Calculations on hcp silver with WC yield a D(E) averaged from about 0.2 eV below to about 0.2 eV above E_F of 0.285 states/eV per atom.
Calculations on La3Pb in Pm-3m with DFT-LDA (remark: doubtful) yield an average band velocity magnitude at E_F of 3.113 10⁵ m/s.
Calculations on MnSnN2 in C2/m (+2.4% biaxial strain in the (010) plane) with DFT (PBE) yield a magnetic moment per atom of 0.00 μ_B/atom.
Calculations on BrCl2Cs3 in Immm with DFT (PBEsol) (remark: without LO-TO splitting) yield a highest Γ-point phonon frequency of 114 cm⁻¹.
With DFT (PBEsol), we obtain for ordered Mg0.5Cd0.5Te in R3m ((0001) biaxial strain, ε = -0.75%) a min. optical phonon freq. at Γ (imag. as negative) of 32.91 cm⁻¹.
Calculations on InLi2PTe in P4/mmm with DFT (PBEsol) yield a D(E) averaged from about 0.2 eV below to about 0.2 eV above E_F of 0.253 states/eV per atom, an isotropic shear modulus μ (Hill approximation) of 20.09 GPa, a Young's modulus E in the Hill approximation of 51.90 GPa, an elastic modulus C11 of 93.41 GPa, an elastic modulus C12 of 64.88 GPa and an elastic modulus C13 of 7.58 GPa.
With DFT (PBEsol), we obtain for ZrNbN2 in P-6m2 (+1% biaxial strain in the (0001) plane) an out-of-plane strain normal to (0001) of -0.559 %.
With rev-vdW-DF2, we obtain for ordered W0.5Mo0.5Te2 in P-3m1 ((0001) biaxial strain, ε_∥ = +1.5%, ε_⊥ = 0) a nearest-neighbor distance averaged over all atoms of 2.745 Å, a shortest W nearest-neighbour distance of 2.747 Å and a distance from W to its farthest first-shell neighbor of 2.747 Å.